Relaxed structures from a DFT study of a Si vacancy near the interface of HfO2/SiO2 on Si(001)

They can include metastable forms and reference structures, such as a clean host or a free molecule. Learned potentials proposed many of the starting structures, and made any amorphous part.

A periodic cell (H4Hf33O130Si121, charge -4), relaxed in r2SCAN:
288
Lattice="10.8885 0 0 0 10.8885 0 1.0762 -0.3654 37.9438" pbc="T T T"
O 2.815 2.723 0.153
O 8.273 8.112 0.212
Si 3.991 3.85 0.307
Si 9.427 9.258 0.285
Si 1.557 1.723 0.436
Si 1.966 7.036 0.383
Si 7.16 6.967 0.516
Si 4.063 9.383 0.452
Si 7.464 1.785 0.587
Si 9.136 3.567 0.632
Si 2.785 0.048 1.644
Si 0.2 8.129 1.562
Si 8.439 0.009 1.739
Si 5.627 2.774 1.672
Si 2.974 5.451 1.744
Si 8.26 5.377 1.82
Si 5.59 8.185 1.772
Si 0.06 2.752 1.873
Si 4.223 1.38 3.011
Si 9.733 6.787 3.029
Si 1.485 9.519 3.02
Si 1.496 4.155 3.111
Si 4.293 6.789 3.15
Si 6.985 9.569 3.084
Si 9.735 1.29 3.22
Si 6.874 4.097 3.182
Si 5.577 0.026 4.426
Si 2.877 2.743 4.412
Si 2.864 8.173 4.408
Si 8.351 8.155 4.41
Si 8.292 2.7 4.47
Si 0.129 5.475 4.495
Si 0.211 10.828 4.515
Si 5.594 5.457 4.566
Si 1.549 1.371 5.814
Si 6.931 1.369 5.832
Si 4.203 4.08 5.847
Si 1.516 6.831 5.806
Si 4.23 9.525 5.791
Si 9.688 9.495 5.824
Si 9.621 4.085 5.85
Si 7.003 6.822 5.855
Si 2.907 0.017 7.176
Si 8.322 -0.004 7.154
Si 5.574 2.723 7.202
Si 11.043 2.734 7.159
Si 2.85 5.469 7.174
Si 11.038 8.144 7.188
Si 5.611 8.184 7.179
Si 8.246 5.414 7.289
Si 9.656 1.38 8.521
Si 1.558 4.047 8.521
Si 4.242 6.806 8.539
Si 6.99 9.542 8.542
Si 1.499 9.553 8.502
Si 4.222 1.388 8.564
Si 9.695 6.781 8.565
Si 6.763 4.101 8.708
Si 2.913 8.23 9.838
Si 11.039 0.01 9.866
Si 5.669 0.059 9.884
Si 8.271 2.727 9.907
Si 3.101 2.945 9.926
Si 11.11 5.428 9.877
Si 8.314 8.134 9.909
Si 5.212 5.368 10.172
Si 1.651 1.432 10.991
Si 9.69 4.084 11.202
Si 1.696 6.75 11.189
Si 6.896 6.75 11.21
Si 4.359 9.539 11.205
Si 9.714 9.49 11.257
Si 6.96 1.398 11.36
Si 3.38 5.399 12.271
Si 3.006 0.125 12.397
Si 11.139 2.66 12.38
Si 8.326 5.451 12.571
Si 11.183 8.127 12.561
Si 5.722 8.193 12.639
Si 8.345 -0.045 12.681
Si 5.582 2.811 12.697
Si 1.778 4.043 13.492
Si 1.728 9.593 13.714
Si 9.846 1.311 13.86
Si 9.795 6.773 13.903
Si 4.377 1.27 13.97
Si 7.069 4.064 14.046
Si 4.313 6.843 13.976
Si 7.058 9.47 14.164
Si 11.135 5.151 14.922
Si 2.686 2.506 15.001
Si 0.609 0.18 15.117
Si 8.863 2.979 15.142
Si 3.32 8.696 15.18
Si 5.93 5.746 15.289
Si 5.127 10.315 15.27
Si 8.315 7.824 15.447
O 1.57 1.431 15.55
O 10.094 4.011 15.563
O 7.129 6.756 15.772
H 1.014 5.766 16.032
O 3.036 3.381 16.338
O 8.315 2.22 16.492
O 11.26 10.255 16.532
O 2.502 8.59 16.641
O 5.175 5.421 16.708
H 5.379 10.706 16.689
O 8.966 8.111 16.942
Si 1.337 9.352 17.495
Si 2.635 3.393 17.901
O 6.558 3.569 17.866
O 10.11 5.935 17.939
Si 7.943 2.736 17.975
O 1.133 4.014 18.102
Si 5.378 4.656 18.104
Si 9.84 7.517 18.185
O 11.266 8.275 18.227
O 2.704 1.892 18.472
O 9.29 3.506 18.485
O 3.896 4.173 18.588
Si 10.56 4.533 18.638
O 2.049 10.257 18.63
O 7.539 1.502 18.913
O 5.968 5.577 19.297
Si 2.123 0.762 19.455
O 9.066 7.726 19.621
O 0.612 1.252 19.828
O 6.704 10.076 19.907
Si 7.593 0.525 20.191
O 10.726 4.796 20.212
O 9.187 0.219 20.382
O 2.997 0.618 20.795
Si 6.367 5.203 20.827
Si 10.442 1.009 21.003
O 7.812 4.527 21.059
Si 9.214 7.98 21.228
O 4.125 8.18 21.187
Hf 5.956 8.855 21.26
O 5.278 4.144 21.432
O 3.239 5.745 21.546
O 7.129 1.196 21.573
O 6.348 6.656 21.563
O 10.381 8.93 21.629
O 10.053 2.399 21.818
Hf 9.691 4.45 21.798
O 7.856 8.544 22.006
O 2.818 3.165 22.121
Si 3.858 4.385 22.143
O 9.333 6.563 22.075
Si 3.161 7.267 22.117
O 1.659 7.76 22.063
O 11.104 0.272 22.287
O 5.35 10.257 22.562
Hf 3.185 0.998 22.729
O 11.253 4.787 23.103
Hf 0.804 9.217 23.094
Hf 7.581 6.692 23.342
O 2.672 9.986 23.262
Hf 6.62 0.91 23.473
O 4.891 1.967 23.496
O 1.622 1.799 23.702
O 3.655 7.286 23.716
O 3.815 4.622 23.808
O 6.435 5.069 23.819
Hf 10.459 1.538 23.904
O 8.829 4.876 23.932
O 8.423 2.042 23.956
Hf 1.838 3.822 24.104
O 6.011 7.712 24.183
Hf 4.631 9.32 24.38
O 11.48 7.824 24.605
Hf 10.411 6.032 24.673
O 10.682 10.643 24.732
O 8.786 7.457 24.776
O 6.53 10.226 24.766
Hf 4.99 5.998 24.93
Hf 7.457 3.643 24.998
O 3.796 0.367 25.077
O 11.001 3.045 25.217
O 1.372 5.466 25.377
O 6.532 1.767 25.465
Hf 4.498 2.264 25.647
O 3.368 8.693 25.849
O 2.679 3.077 25.867
O 5.542 4.081 25.938
Hf 1.98 7.274 26.113
O 6.711 6.302 26.314
O 3.698 6.097 26.49
O 8.625 9.756 26.532
O 9.899 6.038 26.598
Hf 6.592 10.63 26.734
Hf 8.334 7.646 26.776
Hf 10.484 10.442 26.77
O 1.553 0.787 26.912
O 7.98 3.771 26.888
Hf 3.129 10.403 26.901
O 9.969 1.483 27.044
O 1.168 9.095 26.961
Hf 0.955 2.691 27.113
O 4.698 1.129 27.357
O 6.683 8.745 27.619
Hf 6.51 4.979 27.854
O 1.819 6.826 28.131
O 9.931 7.925 28.109
O 7.247 1.152 28.157
O 10.384 3.905 28.208
Hf 8.845 2.492 28.34
O 2.243 3.768 28.327
O 4.885 3.804 28.513
Hf 3.388 5.457 28.482
O 8.054 6.124 28.551
Hf 9.987 5.854 28.735
O 5.193 6.459 28.822
O 2.768 9.671 28.891
O 10.572 10.353 28.904
Hf 11.666 8.538 29.011
Hf 5.58 1.94 29.12
O 0.904 1.876 29.406
O 7.271 3.474 29.389
Hf 5.778 8.366 29.35
O 5.391 10.495 29.582
O 3.737 1.523 29.922
Hf 2.347 2.969 30.202
O 11.028 6.953 30.186
O 9.231 1.887 30.268
O 2.885 5.138 30.382
O 7.347 8.18 30.414
Hf 3.608 10.377 30.502
Hf 10.858 0.512 30.586
O 9.518 4.652 30.783
O 4.439 8.519 30.933
O 0.877 9.389 30.927
O 5.83 2.542 31.245
Hf 7.892 3.255 31.355
O 1.94 0.872 31.62
O 1.049 3.712 31.671
Si 10.561 4.506 31.992
Si 7.678 8.427 31.965
O 3.484 3.404 32.091
O 7.071 4.952 32.093
Hf 11.13 7.876 32.144
O 9.854 0.131 32.312
O 2.376 7.235 32.263
O 9.14 7.885 32.263
O 7.428 9.984 32.315
Hf 2.49 5.204 32.443
Si 4.82 2.626 32.517
O 7.781 1.745 32.648
O 11.212 5.822 32.662
O 3.209 9.859 32.725
O 6.486 7.617 32.818
Si 8.375 0.281 32.926
O 4.251 1.149 32.924
O 4.715 5.96 32.947
Hf 4.045 7.974 32.944
Si 2.741 0.495 32.997
O 9.775 3.59 33.115
Si 6.362 5.954 33.105
O 5.413 3.341 33.87
O 11.177 8.724 33.96
O 1.912 0.792 34.324
O 2.431 5.214 34.421
O 7.165 5.833 34.529
O 8.216 0.082 34.554
Si 9.968 3.443 34.761
O 3.404 7.634 34.828
O 11.49 2.887 35.121
O 8.774 2.512 35.295
O 9.611 4.911 35.329
O 9.239 7.46 35.276
O 3.46 2.549 35.362
Si 5.083 2.817 35.389
Si 2.435 6.465 35.439
Si 10.738 8.135 35.38
O 6.171 1.591 35.545
Si 1.936 1.952 35.462
Si 8.457 6.058 35.498
Si 7.781 1.253 35.575
O 11.812 6.983 35.753
O 5.399 3.812 36.647
O 10.775 9.212 36.633
O 1.837 1.248 36.922
O 2.856 5.89 36.909
O 7.82 5.998 36.994
O 8.116 0.776 37.075
H 10.695 3.621 37.245
H 5.787 9.589 37.182
O 4.055 7.888 37.911

A periodic cell (H4Hf33O130Si121, charge -3, net moment 1 μB), relaxed in r2SCAN:
288
Lattice="10.8885 0 0 0 10.8885 0 1.0762 -0.3654 37.9438" pbc="T T T"
O 2.811 2.724 0.117
O 8.275 8.113 0.173
Si 3.986 3.851 0.296
Si 9.42 9.267 0.269
Si 1.551 1.731 0.425
Si 1.959 7.048 0.386
Si 4.059 9.387 0.445
Si 7.156 6.977 0.502
Si 7.46 1.793 0.582
Si 9.131 3.572 0.623
Si 2.779 0.051 1.634
Si 0.193 8.14 1.556
Si 8.432 0.011 1.729
Si 5.62 2.776 1.665
Si 2.969 5.453 1.734
Si 8.254 5.384 1.806
Si 5.589 8.19 1.764
Si 0.057 2.758 1.865
Si 4.218 1.381 3.004
Si 9.728 6.789 3.021
Si 1.482 9.523 3.016
Si 1.494 4.156 3.106
Si 4.294 6.788 3.141
Si 6.984 9.569 3.079
Si 9.734 1.29 3.21
Si 6.872 4.099 3.173
Si 5.575 0.026 4.421
Si 2.876 2.742 4.408
Si 2.863 8.172 4.401
Si 8.349 8.155 4.406
Si 8.291 2.7 4.462
Si 11.014 5.477 4.489
Si 0.208 10.83 4.512
Si 5.593 5.457 4.561
Si 1.549 1.37 5.812
Si 6.933 1.367 5.827
Si 4.204 4.077 5.844
Si 9.622 4.082 5.846
Si 1.515 6.829 5.802
Si 4.231 9.522 5.787
Si 9.688 9.492 5.822
Si 7.003 6.82 5.852
Si 2.908 0.014 7.173
Si 8.322 -0.009 7.153
Si 5.577 2.719 7.2
Si 11.043 2.732 7.158
Si 2.85 5.465 7.171
Si 11.039 8.141 7.187
Si 5.611 8.18 7.179
Si 8.247 5.411 7.287
Si 9.66 1.373 8.519
Si 1.561 4.042 8.523
Si 4.244 6.8 8.537
Si 1.503 9.547 8.502
Si 6.993 9.535 8.546
Si 4.227 1.381 8.562
Si 9.697 6.774 8.566
Si 6.768 4.094 8.709
Si 2.915 8.223 9.838
Si 11.043 0.003 9.867
Si 5.671 0.053 9.889
Si 8.277 2.718 9.907
Si 3.106 2.936 9.926
Si 11.112 5.422 9.881
Si 8.317 8.124 9.915
Si 5.212 5.359 10.171
Si 1.659 1.42 10.998
Si 9.698 4.069 11.207
Si 1.7 6.744 11.192
Si 6.898 6.736 11.216
Si 4.36 9.529 11.208
Si 9.722 9.48 11.261
Si 6.969 1.389 11.363
Si 3.385 5.396 12.277
Si 3.004 0.106 12.409
Si 11.153 2.65 12.39
Si 8.329 5.43 12.575
Si 11.191 8.118 12.57
Si 5.724 8.185 12.642
Si 8.356 -0.053 12.684
Si 5.592 2.8 12.702
Si 1.794 4.031 13.507
Si 1.732 9.577 13.744
Si 9.862 1.296 13.869
Si 9.803 6.75 13.898
Si 4.388 1.252 13.968
Si 4.316 6.84 13.985
Si 7.078 4.045 14.063
Si 7.069 9.459 14.164
Si 11.144 5.135 14.929
Si 2.707 2.485 15.008
Si 0.62 0.171 15.147
Si 8.882 2.959 15.154
Si 3.335 8.695 15.21
Si 5.938 5.74 15.285
Si 5.144 10.307 15.275
Si 8.324 7.804 15.432
O 1.583 1.425 15.569
O 10.106 3.998 15.588
O 7.136 6.745 15.786
H 1.021 5.757 16.039
O 3.082 3.328 16.365
O 8.362 2.181 16.514
O 11.288 10.273 16.588
O 5.171 5.423 16.709
O 2.541 8.62 16.696
H 5.397 10.708 16.694
O 8.995 8.086 16.929
Si 1.359 9.361 17.542
O 6.58 3.557 17.818
Si 2.666 3.348 17.919
O 10.143 5.906 17.946
Si 7.957 2.718 17.974
O 1.156 3.961 18.111
Si 5.393 4.627 18.078
Si 9.866 7.49 18.161
O 11.284 8.26 18.247
O 2.753 1.864 18.538
O 9.297 3.486 18.523
O 3.92 4.154 18.603
Si 10.588 4.498 18.633
O 2.046 10.237 18.73
O 7.494 1.523 18.947
O 6.011 5.525 19.286
Si 2.162 0.753 19.538
O 9.059 7.681 19.599
O 0.662 1.286 19.909
O 6.738 10.049 19.926
Si 7.615 0.519 20.192
O 10.777 4.778 20.212
O 9.219 0.239 20.319
Si 6.423 5.162 20.806
O 3.011 0.614 20.9
Si 10.435 1.024 21.016
O 7.869 4.529 21.119
Si 9.253 7.959 21.185
Hf 6.049 8.785 21.258
O 5.318 4.141 21.448
O 6.403 6.644 21.497
O 10.425 8.925 21.529
O 7.212 1.144 21.617
O 3.306 5.743 21.692
Hf 9.784 4.457 21.816
O 10.05 2.407 21.854
O 4.187 8.225 21.879
O 7.906 8.544 22.001
O 9.378 6.572 22.081
O 1.587 7.679 22.137
O 2.862 3.155 22.166
Si 3.929 4.346 22.217
O 10.997 0.251 22.328
Si 3.052 7.178 22.366
O 5.498 10.225 22.537
Hf 3.185 1.101 22.845
Hf 0.724 9.232 23.089
O 11.321 4.786 23.16
Hf 7.615 6.625 23.304
O 2.602 9.953 23.256
O 5.054 1.961 23.437
Hf 6.659 0.825 23.494
O 1.524 1.809 23.702
O 6.487 5.02 23.834
Hf 10.423 1.535 23.934
O 3.903 4.558 23.886
O 8.42 2.016 23.983
O 8.876 4.874 23.953
O 3.373 7.2 24.041
O 5.909 7.615 24.022
Hf 4.462 9.197 24.068
Hf 1.889 3.761 24.219
O 11.476 7.833 24.63
Hf 10.462 6.024 24.716
O 10.62 10.603 24.731
O 8.734 7.467 24.769
O 6.193 10.155 24.884
O 3.715 0.384 24.965
Hf 7.503 3.611 25.003
Hf 5.059 5.955 24.988
O 10.976 3.067 25.277
O 6.575 1.69 25.506
Hf 4.487 2.292 25.514
O 1.394 5.499 25.476
O 2.663 3.038 26.014
O 5.601 4.061 25.968
Hf 2.161 7.347 25.996
O 3.703 8.821 25.983
O 6.686 6.334 26.334
O 3.772 6.068 26.517
O 8.561 9.811 26.509
O 9.793 6.03 26.598
Hf 6.755 -0.179 26.73
O 1.421 0.789 26.841
Hf 8.288 7.634 26.75
O 1.266 9.141 26.847
Hf 10.494 10.425 26.773
Hf 3.03 10.545 26.837
O 7.988 3.793 26.9
O 9.891 1.458 27.055
Hf 0.909 2.733 27.169
O 4.676 0.922 27.297
O 6.458 8.872 27.552
Hf 6.485 4.953 27.876
O 9.966 8.001 27.985
O 1.935 6.94 28.063
O 7.225 1.174 28.19
O 10.349 3.942 28.213
Hf 8.839 2.523 28.36
O 2.161 3.87 28.364
O 4.853 3.757 28.494
Hf 3.371 5.503 28.494
O 8.017 6.208 28.535
Hf 9.942 5.894 28.714
O 2.766 9.76 28.819
O 5.212 6.444 28.851
Hf 0.835 8.549 28.948
O 10.606 10.36 28.875
Hf 5.534 1.921 29.145
O 0.902 1.898 29.354
O 7.258 3.506 29.388
Hf 5.732 8.383 29.367
O 5.363 10.537 29.659
O 3.678 1.546 29.874
O 11.039 6.986 30.097
Hf 2.326 3.019 30.202
O 9.247 1.911 30.264
O 2.899 5.173 30.397
O 7.348 8.256 30.353
Hf 3.551 10.398 30.494
Hf 10.87 0.524 30.568
O 9.498 4.692 30.753
O 4.366 8.515 30.883
O 0.942 9.398 30.871
O 5.811 2.529 31.221
Hf 7.886 3.272 31.365
O 1.913 0.895 31.605
O 1.024 3.733 31.655
Si 7.682 8.442 31.919
Si 10.539 4.54 31.966
O 3.471 3.415 32.072
O 7.037 4.952 32.072
Hf 11.141 7.911 32.118
O 9.147 7.889 32.175
O 9.85 0.113 32.264
O 2.36 7.251 32.26
O 7.428 9.986 32.31
Si 4.803 2.63 32.504
Hf 2.482 5.221 32.454
O 7.784 1.741 32.614
O 11.201 5.859 32.615
O 6.482 7.62 32.743
O 3.177 9.871 32.703
Si 8.38 0.281 32.912
O 4.227 1.15 32.884
O 4.698 5.983 32.94
Hf 4.024 7.991 32.946
Si 2.715 0.508 32.989
O 9.743 3.626 33.081
Si 6.347 5.969 33.085
O 5.405 3.339 33.847
O 11.149 8.747 33.922
O 1.887 0.805 34.309
O 2.416 5.232 34.417
O 8.234 0.1 34.536
O 7.153 5.863 34.5
Si 9.951 3.467 34.74
O 3.388 7.649 34.809
O 11.476 2.907 35.078
O 9.219 7.486 35.231
O 8.752 2.536 35.255
O 3.449 2.555 35.323
O 9.599 4.939 35.295
Si 5.075 2.816 35.377
Si 2.415 6.484 35.44
Si 10.715 8.161 35.357
O 6.165 1.589 35.509
Si 1.919 1.971 35.45
Si 8.443 6.084 35.481
Si 7.779 1.265 35.562
O 11.79 7.005 35.706
O 5.395 3.812 36.627
O 10.764 9.23 36.608
O 1.822 1.271 36.904
O 2.828 5.911 36.902
O 7.809 6.017 36.971
O 8.12 0.797 37.056
H 10.679 3.612 37.225
H 5.782 9.591 37.172
O 4.054 7.888 37.894

A periodic cell (H4Hf33O130Si121, charge -2), relaxed in r2SCAN:
288
Lattice="10.8885 0 0 0 10.8885 0 1.0762 -0.3654 37.9438" pbc="T T T"
O 2.813 2.733 0.106
O 8.28 8.112 0.16
Si 3.994 3.854 0.299
Si 9.426 9.266 0.274
Si 1.558 1.734 0.424
Si 1.967 7.048 0.388
Si 4.062 9.384 0.432
Si 7.165 6.975 0.503
Si 7.469 1.795 0.583
Si 9.137 3.573 0.615
Si 2.786 0.05 1.624
Si 0.202 8.141 1.553
Si 8.438 0.013 1.727
Si 5.627 2.776 1.662
Si 2.981 5.46 1.734
Si 8.266 5.385 1.803
Si 5.593 8.192 1.756
Si 0.062 2.759 1.859
Si 4.223 1.38 2.995
Si 9.741 6.791 3.013
Si 1.487 9.527 3.012
Si 1.509 4.154 3.093
Si 4.297 6.804 3.148
Si 6.988 9.57 3.07
Si 9.738 1.293 3.209
Si 6.877 4.105 3.168
Si 5.58 0.031 4.409
Si 2.88 2.738 4.401
Si 2.868 8.193 4.415
Si 8.36 8.159 4.391
Si 8.292 2.704 4.457
Si 0.152 5.48 4.47
Si 0.211 10.83 4.507
Si 5.597 5.464 4.555
Si 1.555 1.365 5.807
Si 6.927 1.37 5.819
Si 4.207 4.077 5.832
Si 9.647 4.09 5.814
Si 1.523 6.832 5.802
Si 7.013 6.832 5.829
Si 9.692 9.491 5.817
Si 4.237 9.557 5.803
Si 8.315 -0.007 7.138
Si 11.033 2.714 7.135
Si 2.905 0.042 7.213
Si 5.584 2.734 7.197
Si 8.29 5.432 7.234
Si 2.867 5.466 7.166
Si 11.042 8.139 7.184
Si 5.627 8.196 7.159
Si 9.652 1.362 8.509
Si 1.49 4.086 8.486
Si 4.273 6.813 8.509
Si 1.523 9.512 8.512
Si 6.984 9.555 8.543
Si 4.249 1.426 8.611
Si 6.855 4.108 8.63
Si 9.683 6.791 8.565
Si 11.002 -0.058 9.833
Si 5.646 0.037 9.914
Si 8.286 2.72 9.895
Si 2.874 2.858 9.933
Si 11.09 5.448 9.888
Si 8.308 8.146 9.913
Si 2.916 8.162 9.859
Si 5.399 5.414 10.047
Si 1.527 1.323 11.057
Si 9.698 4.059 11.21
Si 1.848 6.547 11.191
Si 4.344 9.489 11.225
Si 6.932 1.417 11.339
Si 6.911 6.782 11.25
Si 9.735 9.444 11.282
Si 3.608 4.449 11.64
Si 2.976 0.07 12.411
Si 11.088 2.609 12.448
Si 0.397 8.03 12.536
Si 8.343 5.452 12.563
Si 8.311 -0.075 12.689
Si 5.498 2.882 12.681
Si 5.62 8.107 12.711
Si 1.815 3.987 13.434
Si 1.739 9.539 13.767
Si 4.318 1.285 13.95
Si 9.793 1.255 13.897
Si 9.823 6.768 13.892
Si 7.017 4.132 14.033
Si 4.166 6.764 14.017
Si 7.021 9.438 14.145
Si 11.148 5.104 14.856
Si 2.616 2.477 15.003
Si 0.586 0.138 15.141
Si 8.812 2.97 15.104
Si 3.387 8.692 15.227
Si 5.894 5.847 15.277
Si 5.147 10.378 15.256
Si 8.323 7.822 15.432
O 10.058 3.995 15.504
O 1.548 1.38 15.609
O 7.181 6.729 15.827
H 1.02 5.665 16.002
O 3.036 3.329 16.35
O 8.277 2.26 16.497
H 5.435 -0.044 16.649
O 11.251 10.226 16.579
O 5.178 5.439 16.714
O 2.566 8.633 16.717
O 8.997 8.135 16.934
Si 1.355 9.347 17.521
Si 2.635 3.385 17.897
O 6.533 3.567 17.939
Si 7.929 2.755 17.976
O 10.103 5.935 17.951
O 1.124 3.988 18.109
Si 5.356 4.666 18.085
Si 9.858 7.526 18.157
O 11.295 8.255 18.27
O 2.723 1.908 18.546
O 9.277 3.512 18.525
O 3.876 4.197 18.597
Si 10.561 4.528 18.614
O 2.013 10.256 18.711
O 7.549 1.519 18.943
O 5.949 5.591 19.299
Si 2.103 0.775 19.483
O 9.066 7.735 19.618
O 0.599 1.297 19.869
O 6.705 10.106 19.974
Si 7.573 0.583 20.232
O 10.753 4.802 20.205
O 9.157 0.268 20.489
Si 6.387 5.195 20.795
O 2.955 0.625 20.86
Si 10.437 1.056 21.039
O 7.838 4.564 21.112
Si 9.225 7.997 21.203
Hf 6.022 8.81 21.262
O 5.293 4.161 21.448
O 6.369 6.665 21.518
O 7.083 1.255 21.619
O 10.36 8.982 21.626
O 3.27 5.784 21.665
Hf 9.747 4.492 21.786
O 10.07 2.439 21.893
O 4.173 8.258 21.908
O 7.864 8.56 22.019
O 9.355 6.599 22.089
O 1.569 7.726 22.148
O 2.839 3.178 22.17
Si 3.895 4.385 22.188
O 11.115 0.315 22.323
Si 3.031 7.209 22.369
O 5.452 10.271 22.555
Hf 3.135 1.064 22.758
O 11.299 4.837 23.146
Hf 0.714 9.264 23.12
Hf 7.589 6.636 23.304
O 2.614 9.983 23.283
Hf 6.59 0.876 23.497
O 4.9 1.961 23.558
O 1.604 1.847 23.751
O 6.475 5.017 23.829
Hf 10.45 1.572 23.933
O 3.851 4.615 23.851
O 8.421 2.002 23.994
O 8.867 4.884 23.956
O 3.355 7.221 24.047
O 5.895 7.621 24.055
Hf 4.467 9.206 24.101
Hf 1.853 3.858 24.173
Hf 10.431 6.062 24.715
O 11.47 7.858 24.657
O 10.64 10.634 24.722
O 8.723 7.469 24.776
O 6.227 10.175 24.879
Hf 7.517 3.625 25.008
Hf 5.048 5.941 24.986
O 3.721 0.362 25.068
O 10.999 3.092 25.258
O 6.584 1.697 25.524
O 1.378 5.508 25.465
Hf 4.543 2.216 25.698
O 2.723 3.038 25.904
O 5.596 4.03 25.942
Hf 2.164 7.342 26.003
O 3.721 8.796 26.015
O 6.697 6.299 26.335
O 3.761 6.043 26.507
O 8.61 9.79 26.511
O 9.789 6.022 26.598
Hf 6.83 -0.214 26.737
O 1.46 0.797 26.847
Hf 8.301 7.604 26.768
Hf 10.53 10.445 26.777
O 7.998 3.779 26.907
O 1.287 9.144 26.864
Hf 3.031 10.496 26.894
O 9.925 1.472 27.037
Hf 0.94 2.736 27.151
O 4.696 0.926 27.349
O 6.487 8.86 27.553
Hf 6.509 4.936 27.891
O 9.975 7.967 28.013
O 1.95 6.93 28.066
O 7.263 1.16 28.182
O 10.39 3.937 28.197
O 2.233 3.817 28.317
Hf 8.877 2.518 28.377
O 4.899 3.707 28.47
Hf 3.381 5.493 28.493
O 8.026 6.191 28.546
Hf 9.957 5.878 28.742
O 5.222 6.422 28.846
O 2.777 9.744 28.867
O 10.621 10.355 28.864
Hf 0.834 8.533 28.974
Hf 5.591 1.902 29.202
O 0.916 1.89 29.343
O 7.295 3.487 29.403
Hf 5.751 8.363 29.381
O 5.406 10.527 29.671
O 3.715 1.537 29.886
O 11.068 6.956 30.104
Hf 2.345 2.997 30.198
O 9.274 1.899 30.269
O 2.893 5.138 30.377
O 7.364 8.227 30.36
Hf 3.599 10.395 30.524
Hf 10.891 0.509 30.58
O 9.528 4.685 30.734
O 4.398 8.504 30.887
O 0.907 9.382 30.882
O 5.836 2.527 31.237
Hf 7.918 3.266 31.397
O 1.93 0.878 31.596
O 1.041 3.709 31.652
Si 7.697 8.418 31.93
Si 10.562 4.524 31.959
O 3.489 3.402 32.063
O 7.054 4.947 32.068
Hf 11.152 7.892 32.146
O 9.159 7.854 32.178
O 9.868 0.109 32.269
O 2.38 7.235 32.251
O 7.454 9.965 32.305
Si 4.816 2.619 32.514
Hf 2.501 5.205 32.463
O 7.794 1.718 32.609
O 11.222 5.837 32.616
O 6.49 7.605 32.749
O 3.187 9.856 32.696
Si 8.396 0.262 32.92
O 4.24 1.13 32.862
O 4.707 5.965 32.933
Si 2.724 0.495 32.991
Hf 4.037 7.973 32.964
O 9.737 3.615 33.057
Si 6.357 5.953 33.091
O 5.417 3.331 33.849
O 11.156 8.742 33.928
O 1.894 0.794 34.304
O 2.426 5.22 34.415
O 8.24 0.084 34.539
O 7.159 5.847 34.502
Si 9.954 3.454 34.73
O 3.392 7.632 34.808
O 11.481 2.897 35.05
O 8.752 2.524 35.231
O 9.224 7.477 35.222
O 3.456 2.546 35.302
O 9.607 4.93 35.271
Si 1.925 1.966 35.446
Si 5.083 2.808 35.385
Si 2.417 6.468 35.449
Si 10.718 8.154 35.368
O 6.169 1.576 35.502
Si 8.452 6.074 35.483
Si 7.783 1.254 35.564
O 11.791 6.99 35.694
O 5.404 3.809 36.623
O 10.774 9.225 36.607
O 1.827 1.272 36.898
O 2.83 5.899 36.905
O 7.825 6.003 36.97
O 8.131 0.796 37.054
H 10.677 3.608 37.211
H 5.786 9.588 37.158
O 4.059 7.884 37.875
